Task: estimate the DFT-LDA result for LaTi2Ir2 (space group Fmmm).
Answer: computed bandgap energy 0.00 eV